Calculated properties

r2SCAN+rVV10 gives a NbOClI monolayer adopting the NbOI2 structure, bridging Cl and I alternating, metals dimerized across Cl (relaxed from a polar initial structure) (remark: not checked against measurements) a periodicity along the metal-oxygen chain axis of 3.876 Å, a halogen-bridged-axis lattice constant of 7.177 Å, a thickness t between the top and bottom planes of atoms of 3.92 Å, a metal dimerization Δ = d_long − d_short of the M–M distances across the halogen bridges of 1.310 Å, a 2D in-plane polarisation of 119 pC/m and an effective charge per metal atom averaged over the polar displacement of 9.8 e.